Sn$_2$FeMgH$_6$ (Amm2)
functional: MACE-MPA-0 (machine-learned potential)
remark: without LO-TO splitting
top optical phonon: 2698 cm-1

rhombohedral Bi (R-3m)
functional: r2SCAN
lattice constant a: 4.535 Å
lattice constant c: 12.36 Å
density: 9.458 g/cm³
mean distance to the nearest neighbour: 3.073 Å
experimental value: a = 4.53, c = 11.8 Å (rhombohedral), density = 9.8 g/cm³ (native bismuth)